Formula & Case & Functional & Remark & pre-reaction complex (PRC) formation energy from the free gas molecule and the empty glass host [eV] \\
\hline
amorphous TiSi2O6 & reaction Ti-O + H2O → Ti-OH + H-O of one molecule with one Ti-O bond, at one 1.81 Å bond picked as typical, with the attacked Ti bonded to 4 O, and the leaving O to 1 Si and 1 Ti at an angle of 155° to the bond & r²SCAN+rVV10 & not checked against measurements; a learned potential made the glass; other bonds change too; the search is unsure in glasses with a metal & -0.55 \\
Si$_4$O$_5$N$_2$ glass & reaction Si-O + H2O → Si-OH + H-O of one molecule with one Si-O bond, r(Si–O) = 1.67 Å, θ(Si–O–Si) = 91°, one bond selected for low E$_{product}$, attacked Si CN = 3 (O) + 1 (N), leaving O CN = 2 (Si) & PBE0-D3(BJ) on r²SCAN+rVV10 geometries & not checked against measurements; a learned potential made the glass & -0.59 \\
Si$_{28}$B$_{24}$N$_{54}$C$_8$H$_{10}$ model of amorphous SiBCN with 8 at.% hydrogen & reaction B-C + NH3 → B-NH2 + H-C of one molecule with one B-C bond, at one 1.57 Å bond taken as typical, where the attacked boron bonds to 2 N and 1 C and the departing carbon to 2 B and 2 Si, making angles of 108°, 113° and 114° with the bond & PBE0-D3(BJ) on r²SCAN+rVV10 geometries & not checked against measurements; the glass is a bond-switching model; this glass's gap and easiest reactions may be those of defects & -0.55 \\
organosilicate glass (SiCOH) with two methyl groups to three Si (modelled as Si27C18O45H54) & reaction Si-O + H2S → Si-SH + H-O of one molecule with one Si-O bond, at one 1.62 Å bond picked as typical, with the attacked Si bonded to 4 O, and the leaving O to 2 Si at an angle of 139° to the bond & r²SCAN on r²SCAN+rVV10 geometries & not checked against measurements; the glass is a bond-switching model & -0.12 \\
non-crystalline SiCN hydrogenated to 39 at.% H (cell formula Si$_{36}$N$_{22}$C$_{28}$H$_{54}$) & reaction Si-CH3 + H2 → Si-H + CH4 of one molecule with one Si-CH3 bond, at one 1.87 Å bond taken as typical, where the attacked silicon bonds to 1 H and 3 C and the departing carbon to 3 H and 1 Si, making angles of 105°, 113° and 114° with the bond & PBE0-D3(BJ) on r²SCAN+rVV10 geometries & not checked against measurements; the glass is a bond-switching model & -0.16 \\
ZrO$_2$ glass & reaction Zr-O + NH3 → Zr-NH2 + H-O of one molecule with one Zr-O bond, for one 2.03 Å Zr–O bond chosen for its low-energy transition state, attacked Zr coordinated by 7 O, leaving O by 3 Zr, Zr–O–Zr angles 106° and 110° to that bond & rev-vdW-DF2 on r²SCAN+rVV10 geometries & not checked against measurements; a learned potential made the glass; other bonds change too; the search is unsure in glasses with a metal & -0.18 \\
amorphous TiO2 & reaction Ti-O + HF → Ti-F + H-O of one molecule with one Ti-O bond, at one 1.78 Å bond picked for a low transition state, with the attacked Ti bonded to 5 O, and the leaving O to 2 Ti at an angle of 131° to the bond & rev-vdW-DF2 on r²SCAN+rVV10 geometries & not checked against measurements; a learned potential made the glass; other bonds change too; the search is unsure in glasses with a metal; the energy may include a settling of the glass & -0.12 \\
amorphous Si$_{44}$O$_{66}$ cell representing SiOₓ at x = 1.5 & reaction Si-Si + HF → Si-F + H-Si of one molecule with one Si-Si bond, reaction at one typical bond 2.33 Å long, with 1 O and 3 Si around the attacked silicon and 3 O and 1 Si around the outgoing one, whose remaining bonds lie 105°, 110° and 115° from the reacting bond & PBE0-D3(BJ) on r²SCAN+rVV10 geometries & not checked against measurements; the glass is a bond-switching model & 0.14 \\
CH$_2$-bridged OSG (SiCOH) with CH$_2$ at 25% of the bridging sites (modeled as Si$_{32}$C$_{16}$O$_{48}$H$_{32}$) & reaction Si-O + H2O → Si-OH + H-O of one molecule with one Si-O bond, for one representative 1.64 Å Si–O bond, attacked Si coordinated by 2 O and 2 C, leaving O by 2 Si, Si–O–Si angle 131° & PBE0-D3(BJ) on r²SCAN+rVV10 geometries & not checked against measurements; the glass is a bond-switching model & -0.55 \\
InGaZnO$_4$ glass & reaction In-O + H2O → In-OH + H-O of one molecule with one In-O bond, one In–O bond (2.12 Å, chosen for a low saddle-point energy), In under attack 6-fold coordinated by O, leaving O shared by 1 Zn and 2 In at 116° and 138° to the bond & r²SCAN+rVV10 & not checked against measurements; a learned potential made the glass; other bonds change too; the search is unsure in glasses with a metal & -0.32 \\
HfSiO$_4$ glass & reaction Hf-O + NH3 → Hf-NH2 + H-O of one molecule with one Hf-O bond, one typical reaction site, bond length 2.07 Å, first shell of the attacked Hf: 6 O, of the leaving O: 1 Si and 2 Hf at 100° and 141° to the bond & PBE0-D3(BJ) on r²SCAN+rVV10 geometries & not checked against measurements; a learned potential made the glass; the search is unsure in glasses with a metal & -0.39 \\
organosilicate glass (SiCOH) with one methyl group to three Si (modelled as Si30C10O55H30) & reaction Si-O + HCl → Si-Cl + H-O of one molecule with one Si-O bond, at one 1.62 Å bond picked as typical, with the attacked Si bonded to 4 O, and the leaving O to 2 Si at an angle of 137° to the bond & rev-vdW-DF2 on r²SCAN+rVV10 geometries & not checked against measurements; the glass is a bond-switching model & -0.10 \\
Si$_2$N$_2$O glass & reaction Si-O + H2 → Si-H + H-O of one molecule with one Si-O bond, for one representative 1.64 Å Si–O bond, attacked Si coordinated by 1 O and 3 N, leaving O by 2 Si, Si–O–Si angle 157° & r²SCAN on r²SCAN+rVV10 geometries & not checked against measurements; a learned potential made the glass & 0.19 \\
amorphous organosilicate dielectric (SiCOH) containing one -CH3 group per silicon atom (simulated as Si$_{22}$C$_{22}$O$_{33}$H$_{66}$) & reaction Si-CH3 + H2O → Si-OH + CH4 of one molecule with one Si-CH3 bond, one bond chosen for product stability, 1.83 Å long, coordination 3 O + 1 C at the attacked Si and 3 H + 1 Si at the leaving C, angles to the bond at that C 108°, 111°, 113° & r²SCAN on r²SCAN+rVV10 geometries & not checked against measurements; the glass is a bond-switching model & 0.05 \\
SiN:H (Si-rich, amorphous, H content 13 at.%, model Si$_{52}$N$_{56}$H$_{16}$) & reaction Si-H + H2O → Si-OH + H2 of one molecule with one Si-H bond, at one 1.49 Å bond picked for a low transition state, with the attacked Si bonded to 1 H, 2 N and 1 Si, and the leaving H to 1 Si & r²SCAN+rVV10 & not checked against measurements; the glass is a bond-switching model & -0.03 \\
Zr$_2$Al$_2$O$_7$ glass & reaction Al-O + NH3 → Al-NH2 + H-O of one molecule with one Al-O bond, at one 1.83 Å bond between the attacked Al (bonded to 5 O) and the leaving O (bonded to 2 Al and 1 Zr, at 111° and 127° to the bond), selected for its low transition state & r²SCAN on r²SCAN+rVV10 geometries & not checked against measurements; a learned potential made the glass; the search is unsure in glasses with a metal & 0.01 \\